Computed values

crystal	system	theory	remark	result
MFM capacitor at V = 0 (film: Pca21 ZrO₂ (111), both electrodes: Ru (0001))	6 cation planes thick, hcp Ru strained to fit the film, abrupt single-domain model, polarization counted from cubic fluorite, polarized from bottom to top, with one O vacancy just under cation plane 2 from the bottom (by its place in the cubic fluorite), on a site that is fourfold in the bulk, one per 46 Å², neutral cell	r2SCAN+rVV10	not checked against measurements; the defect may be spread over several sites	distance from the removed atom's site to the nearest zirconium after ionic relaxation 2.09 Å; distance from the removed atom's site to the nearest oxygen after ionic relaxation 1.79 Å
a shorted capacitor of polar (Pca21) ZrO2 (001) between W(110) electrodes	8 cation planes thick, bcc W strained to fit the film, abrupt single-domain model, polarization counted from cubic fluorite, polarized from bottom to top, with one O moved from the film's outermost layer into the electrode at the bottom interface, one per 80 Å², neutral cell	r2SCAN+rVV10	not checked against measurements	distance from the removed atom's site to the nearest zirconium after ionic relaxation 2.32 Å; distance from the removed atom's site to the nearest tungsten after ionic relaxation 1.88 Å; distance from the removed atom's site to the nearest oxygen after ionic relaxation 2.62 Å; relaxed O–W nearest-neighbor distance of the moved O 2.05 Å; distance from the moved O to the nearest O (after relaxation) 2.46 Å